Computed values

PdSn5As4 (I4/mmm) by r2SCAN -> heat of formation -0.07 eV/atom
O33 Ta12 W1 (C2, #5) by r2SCAN -> average QTAIM atomic volume of Ta 9.4 Å^3, average QTAIM atomic volume of W 10.7 Å^3, average QTAIM atomic volume of O 15.1 Å^3
Ag1 Ba2 Rh1 (P2₁/m, #11) by r2SCAN -> shortest Rh–Ag bond length 2.80 Å, shortest Ba–Rh bond length 3.22 Å
O15 Pb5 Ti2 Zr3 (R3m, #160) by r2SCAN -> ab-plane hole mass 0.76 mₑ, hole mass parallel to the c-axis 1.1 mₑ
Co1 Ru1 (Pmma, #51) by r2SCAN -> spectral width of the hyperbolic regime 0.00 eV, mean imaginary part of the interband dielectric function from 800 to 2500 nm 82
C1 Ca2 Ge2 Ir2 (C2/m, #12) by r2SCAN -> average partial charge on calcium by Bader partitioning 1.41 e, average partial charge on iridium by Bader partitioning -0.73 e, average partial charge on germanium by Bader partitioning -0.24 e, average partial charge on carbon by Bader partitioning -0.88 e
C22H13BrO3 (P-1) by r2SCAN+rVV10 -> mean atomic volume 10.2 Å³ per atom
F6 Hg2 Mo1 Tl1 (Immm, #71) by r2SCAN+U -> mean atomic volume 21.4 Å³ per atom
Ba1 Ca1 S2 (P4/nmm, #129) by r2SCAN+rVV10 -> electron density-of-states effective mass 0.71 mₑ, conduction-band effective DOS at 300 K 1.5e+19 per cm³, energy difference between the first and second conduction bands 0.49 eV, effective mass of holes 1.0 mₑ, DOS effective mass m*_DOS (holes) 2.3 mₑ, effective density of states for holes at T = 300 K 8.9e+19 per cm³
Ca1 Cr2 O8 Y1 (F222, #22) by r2SCAN+U -> calculated direct gap E_g^dir 0.32 eV
Au1 Ba2 In3 Pt4 (P4̄m2, #115) by r2SCAN -> absorption cross section per unit volume of a small sphere in water from 400 to 700 nm 24 μm²/μm³, absorption cross section per unit volume of a small sphere in water from 700 to 1350 nm 6.2 μm²/μm³
Al1 O6 Sc3 (R3̄, #148) by r2SCAN -> average QTAIM atomic volume of Sc 8.5 Å^3, average QTAIM atomic volume of Al 3.2 Å^3, average QTAIM atomic volume of O 13.5 Å^3
Cd1 Cl6 Ir1 Rb1 (P312, #149) by r2SCAN+rVV10 -> K/μ 2.61, longitudinal elastic wave velocity (v_l) 2.92 km/s, transverse elastic wave velocity v_t 1.47 km/s, average sound speed v_avg 1.65 km/s, θ_D 160 K, minimum lattice thermal conductivity κ_min 0.35 W/mK
Mg2Au5Ga (Pbam) by r2SCAN -> mean atomic volume 17.1 Å³ per atom
Pt1 Si3 Y3 (Imm2, #44) by r2SCAN -> net magnetization 0.04 μ_B/atom
P4 Pd4 Ti3 (Pm, #6) by r2SCAN -> average partial charge on titanium by Bader partitioning 1.53 e, average partial charge on palladium by Bader partitioning -0.34 e, average partial charge on phosphorus by Bader partitioning -0.80 e
Au1 Ni1 V6 (Pm3̄, #200) by r2SCAN -> average QTAIM atomic volume of V 11.7 Å^3, average QTAIM atomic volume of Ni 16.6 Å^3, average QTAIM atomic volume of Au 22.0 Å^3
ScHfZnAl (P4mm) by r2SCAN -> 3p orbital population per Al atom (occupied states) 2.5, band center ε_3p − E_F of occupied Al states -2.92 eV
O3 Pb2 Rb2 (I2₁3, #199) by r2SCAN shifted to the HSE06 gap -> refractive index in the long-wavelength limit 2.10, clamped-ion dielectric permittivity ε(∞) 4.43, index of refraction at 589 nm 2.27, direct absorption edge (α = 1 μm⁻¹) 2.59 eV, calculated absorption onset relative to the band gap 0.04 eV, direct absorption edge (α = 10 μm⁻¹) 3.16 eV
Fe1 Mn3 P4 (Pm, #6) by r2SCAN -> single-crystal elastic constant C46 -0.1 GPa
Cu1 La2 Se5 Sn1 (Cmc2₁, #36), 119Sn Mössbauer spectrum by r2SCAN+rVV10 -> isomer shift at Sn nuclei (CaSnO₃ or SnO₂ standard) 2.96 mm/s, quadrupolar splitting for Sn 0.15 mm/s, main component V_zz of the EFG tensor at Sn -1.81 ×10²¹ V/m², EFG asymmetry (Sn) 0.46
Cd2 O6 Pa1 Sc1 (R3, #146) by r2SCAN -> main component V_zz of the EFG tensor at Sc 0.38 ×10²¹ V/m², EFG asymmetry (Sc) 0.00, modulus of the scandium nuclear quadrupole coupling e²Qq/h 2.00 MHz, frequency of the uppermost Sc NQR line 0.429 MHz, main component V_zz of the EFG tensor at Pa 3.85 ×10²¹ V/m², EFG asymmetry (Pa) 0.00
B4 Ca2 Co2 Rh3 (Fmmm, #69) by r2SCAN -> electronic density of states at the Fermi level N(E_F) 0.38 per eV per atom
TlFeMo2O8 (Pnma) by r2SCAN+U -> rigidity modulus 21.2 GPa, modulus of elasticity in tension 51.0 GPa, Poisson's ratio 0.20, crystallographic density D_x 5.10 g cm⁻³, incompressibility K 24.5 GPa, elastic anisotropy index Aᵁ 1.9